Calculated properties

Ru (0001), bare, reaction Ru(cymene)(chd) → C16H21Ru* + H* (by C-H scission; Ru(cymene)(chd) = (1,3-cyclohexadiene)(p-cymene)ruthenium) at a full inhibitor layer of acetic acid (bound by AcOH → C2H3O2* + ½ H2; 7.6 per nm²), less one molecule per cell,, A = 1.57 nm² per cell / rev-vdW-DF2//r2SCAN+rVV10 (remark: not checked against measurements) / transition-state energy (relative to the separated reactants): 1.40 eV / activation barrier (from the adsorbed state): 1.88 eV / shift of the transition-state energy by the inhibitor (inhibited less uninhibited surface, each at its best site): 3.23 eV / reaction energy (from the separated reactants to the adsorbed products): 0.96 eV
amorphous HfO2 on amorphous InGa3Zn2O8, Ga atom (bonded to 3 O at 1.75 to 1.83 Å and 1 F at 1.92 Å; bonded to the added F; 1.1 Å into the amorphous InGa3Zn2O8 from the interface) at an O vacancy with added F (charge +1; 0.8 Å into the amorphous InGa3Zn2O8 from the interface) in a stack / PBEsol ΔSCF on HSE06 geometries (remark: atoms' shifts narrowly missed their lab check; one small model of the interface; includes a wider rearrangement of the stack) / core-level Ga 2p binding-energy shift (relative to the mean line inside the amorphous InGa3Zn2O8 without the defect): 0.10 eV / initial-state part of the Ga 2p shift (relative to the mean line inside the amorphous InGa3Zn2O8 without the defect): 0.05 eV / final-state (screening) part of the Ga 2p shift (relative to the mean line inside the amorphous InGa3Zn2O8 without the defect): 0.05 eV